Computed values

NiGa<sub>2</sub>Cl<sub>8</sub> (C2/c, #15) was studied in r2SCAN+U+rVV10, where its heat capacity per unit mass at constant volume and 298 K equals 0.522 J/(g K).
Within r²SCAN, Ba<sub>2</sub>Zn<sub>2</sub>ClF<sub>7</sub> (P2<sub>1</sub>/m, #11) is found to have a heat capacity per unit mass at constant volume and 298 K of 0.471 J/(g K).
GeO<sub>2</sub> (germanium dioxide) (Ama2, #40) was studied in r²SCAN, where its heat capacity per unit mass at constant volume and 298 K equals 0.499 J/(g K).
CsBiMo2O8 (P-3) was studied in r²SCAN, where its heat capacity per unit mass at constant volume and 298 K equals 0.355 J/(g K).
SrYO(BO<sub>3</sub>) (Pnma, #62) was studied in r²SCAN, where its heat capacity per unit mass at constant volume and 298 K equals 0.494 J/(g K).
CaMg<sub>2</sub>P<sub>2</sub> (P-3m1, #164) was studied in r²SCAN, where its heat capacity per unit mass at constant volume and 298 K equals 0.738 J/(g K).
CsEr2Ag3Te5 (Cmcm) was studied in r2SCAN+rVV10, where its heat capacity per unit mass at constant volume and 298 K equals 0.189 J/(g K).
Within r²SCAN, RbSbBrF<sub>3</sub> (P-1, #2) is found to have a heat capacity per unit mass at constant volume and 298 K of 0.394 J/(g K).
Na<sub>3</sub>Al(HPO<sub>4</sub>)(PO<sub>4</sub>)(OH) (C2/m, #12) was studied in r²SCAN, where its heat capacity per unit mass at constant volume and 298 K equals 0.879 J/(g K).
SrY2O4 (Cmcm) was studied in r²SCAN, where its heat capacity per unit mass at constant volume and 298 K equals 0.443 J/(g K).
Within r²SCAN, GeB<sub>3</sub> (Imma, #74) is found to have a heat capacity per unit mass at constant volume and 298 K of 0.530 J/(g K).
CaPt(BO<sub>3</sub>)<sub>2</sub> (R-3, #148) was studied in r²SCAN, where its heat capacity per unit mass at constant volume and 298 K equals 0.435 J/(g K).